Within LDA, Cd$_5$S$_3$Te$_2$ (I$\bar{4}$m2, tetragonal) is found to have a theoretical smallest valence-to-conduction band gap at the same k-point of 0.234 eV.
ZnHg$_3$Se$_4$ (Amm2, orthorhombic) was studied in HSE06, where its theoretical smallest valence-to-conduction band gap at the same k-point equals 0.292 eV.
In$_2$B$_3$N$_5$ (I$\bar{4}$m2, tetragonal) (at 2 GPa) was studied in HSE06, where its theoretical smallest valence-to-conduction band gap at the same k-point equals 1.804 eV.
Within rMGGAC, YSeF (yttrium fluoroselenide) (P6$_3$mc, hexagonal) is found to have a theoretical smallest valence-to-conduction band gap at the same k-point of 3.541 eV.
Within B3PW91, PbSiO3 (Pm-3m) is found to have a theoretical smallest valence-to-conduction band gap at the same k-point of 4.688 eV.
Within HSE06, NaLuRuH$_6$ (F$\bar{4}$3m, cubic) is found to have a theoretical smallest valence-to-conduction band gap at the same k-point of 4.094 eV.
SiGe (Fmmm, orthorhombic) was studied in HSE06, where its theoretical smallest valence-to-conduction band gap at the same k-point equals 0.775 eV.
Within r²SCAN0, ScCuTe$_2$ (R3m, rhombohedral) (remark: doubtful: the step to a band edge, which was taken from another method's bands, may not hold here) is found to have a theoretical smallest valence-to-conduction band gap at the same k-point of 2.248 eV.